Simulation summary

Cu2 Li1 Ni1 S4 (I4̄2m) was studied in r2SCAN, where its largest local moment equals 0.98 μB, its magnetisation μ_0M equals 0.10 T, its spin polarization ratio at the Fermi energy (absolute value) equals 40 % and its magnetic energy difference ΔE = E_other − E_FM (lowest-energy other order) equals 16 meV per magnetic atom.
CuV2S4 (Fd-3m) was studied in PBE, where its net magnetic moment μ equals 0.0 μB/atom.
manganese dibromide (C2/m) was studied in r2SCAN+rVV10 (remark: the magnetic order is undecided), where its largest local moment equals 4.48 μB, its magnetisation μ_0M equals 0.25 T and its magnetic energy difference ΔE = E_other − E_FM (lowest-energy other order) equals -37 meV per magnetic atom. Measurements on MnBr2 (trigonal, P-3m1) find an ordered moment of 5 μB (for Mn, 1.35 K).
Cu1 F2 H2 Ni1 O2 (P2₁) was studied in r2SCAN+rVV10, where its V/N equals 8 Å^3/atom.
Within HSE06, Ba3 O5 Tl4 (P3̄m1) is found to have a theoretical min. direct gap of 1.95 eV.
Ag1 Pt2 Rb3 (Ibam) was studied in r2SCAN+rVV10, where its net magnetic moment μ equals 0.0 μB/atom.
2H-copper(I) aluminate was studied in r2SCANh, where its net magnetic moment μ equals 0.0 μB/atom.
Within G0W0@r2SCAN, before the exciton, Br4 Cs2 H2 Si1 (I4/mmm) is found to have a one-shot GW bandgap before subtracting the exciton binding energy of 6.40 eV.
scheelite thorium germanate was studied in PBE, where its net magnetic moment μ equals 0.0 μB/atom.
As2 Be2 Mg1 (P3̄m1) was studied in r2SCAN, where its theoretical min. direct gap equals 2.89 eV.
Within r2SCAN, Co1 Na1 Ni3 O5 (P2/m) is found to have a largest local moment of 1.59 μB, a magnetisation μ_0M of 0.00 T and a magnetic energy difference ΔE = E_other − E_FM (lowest-energy other order) of -108 meV per magnetic atom.
Co1 F3 Na1 (Pnma) was studied in r2SCAN+U, where its crystallographic density D_x equals 3.94 g/cm^3 and its energy relative to competing phases equals -28 meV atom⁻¹.
Ga1 Mg2 Ni3 O8 (R3m) was studied in r2SCAN, where its largest local moment equals 0.84 μB, its magnetisation μ_0M equals 0.25 T and its magnetic energy difference ΔE = E_other − E_FM (lowest-energy other order) equals 5 meV per magnetic atom.
Ag2 S4 Sn1 Tl2 (Ibam) was studied in r2SCAN+rVV10, where its net magnetic moment μ equals 0.0 μB/atom.
Within r2SCAN, Br1 Cl3 Rb1 (I4/mmm) is found to have a V/N of 34 Å^3/atom.
Co2B2O5 (P-1) was studied in r2SCAN+U, where its largest local moment equals 2.62 μB, its magnetisation μ_0M equals 0.00 T and its magnetic energy difference ΔE = E_other − E_FM (lowest-energy other order) equals -4 meV per magnetic atom.